formula  symmetry  functional  result
AlIn₂La  P4/mmm  r²SCAN  electrons per atom (filled shells, In 5p) 1.8; band centre from the Fermi level (filled shells, In 5p) -2.69 eV; electrons per atom (filled shells, Al 3p) 1.8; band centre from the Fermi level (filled shells, Al 3p) -2.49 eV
AgLa₄SiN  Cmcm  r²SCAN  electrons per atom (filled shells, Si 3p) 3.1; band centre from the Fermi level (filled shells, Si 3p) -1.57 eV; electrons per atom (filled shells, N 2p) 3.9; band centre from the Fermi level (filled shells, N 2p) -3.00 eV
Ti5Ga2Si2  Cmce  r²SCAN  electrons per atom (filled shells, Ti 3d) 3.0; band centre from the Fermi level (filled shells, Ti 3d) -1.57 eV; electrons per atom (filled shells, Ga 4s) 1.3; band centre from the Fermi level (filled shells, Ga 4s) -6.46 eV; electrons per atom (filled shells, Ga 4p) 2.5; band centre from the Fermi level (filled shells, Ga 4p) -2.18 eV
VMo2Ir3  Pmmm  r²SCAN  electrons per atom (filled shells, V 3d) 3.8; band centre from the Fermi level (filled shells, V 3d) -1.95 eV; electrons per atom (filled shells, Mo 4d) 5.2; band centre from the Fermi level (filled shells, Mo 4d) -3.02 eV; electrons per atom (filled shells, Ir 5d) 7.8; band centre from the Fermi level (filled shells, Ir 5d) -3.50 eV
VMg₄N₄  P1̄  r²SCAN  electrons per atom (filled shells, V 3d) 3.3; band centre from the valence band top (filled shells, V 3d) -4.85 eV; electrons per atom (filled shells, N 2p) 4.7; band centre from the valence band top (filled shells, N 2p) -4.58 eV
GaCuNaF₆  C2/c  r2SCAN+U  electrons per atom (filled shells, Cu 3d) 9.1; band centre from the valence band top (filled shells, Cu 3d) -2.94 eV; electrons per atom (filled shells, Ga 4s) 0.4; band centre from the valence band top (filled shells, Ga 4s) -6.18 eV; electrons per atom (filled shells, Ga 4p) 0.5; band centre from the valence band top (filled shells, Ga 4p) -4.29 eV
Pt₅SiAs  P4/mmm  r²SCAN  electrons per atom (filled shells, As 4p) 3.2; band centre from the Fermi level (filled shells, As 4p) -5.47 eV
Lu2Os2Si2C  C2/m  r²SCAN  electrons per atom (filled shells, Si 3p) 2.8; band centre from the Fermi level (filled shells, Si 3p) -4.19 eV; electrons per atom (filled shells, C 2p) 3.2; band centre from the Fermi level (filled shells, C 2p) -5.19 eV
InCsP₂S₇  C2  r2SCAN+rVV10  electrons per atom (filled shells, S 3p) 4.6; band centre from the valence band top (filled shells, S 3p) -2.26 eV
V₃WP₆O₂₄  P1  r2SCAN+U  electrons per atom (filled shells, V 3d) 2.9; band centre from the valence band top (filled shells, V 3d) -3.82 eV; electrons per atom (filled shells, W 5d) 3.0; band centre from the valence band top (filled shells, W 5d) -6.66 eV; electrons per atom (filled shells, P 3p) 1.0; band centre from the valence band top (filled shells, P 3p) -6.24 eV
Sn₄AlNi₁₅  P4/mmm  r²SCAN  electrons per atom (filled shells, Ni 3d) 8.9; band centre from the Fermi level (filled shells, Ni 3d) -1.80 eV; electrons per atom (filled shells, Al 3p) 2.4; band centre from the Fermi level (filled shells, Al 3p) -4.25 eV; electrons per atom (filled shells, Sn 5s) 1.5; band centre from the Fermi level (filled shells, Sn 5s) -8.47 eV
AgBaSe₂  P4/nmm  r2SCAN+rVV10  electrons per atom (filled shells, Ag 4d) 9.9; band centre from the Fermi level (filled shells, Ag 4d) -5.03 eV; electrons per atom (filled shells, Ba 5p) 6.0; band centre from the Fermi level (filled shells, Ba 5p) -13.68 eV; electrons per atom (filled shells, Se 4p) 4.9; band centre from the Fermi level (filled shells, Se 4p) -3.28 eV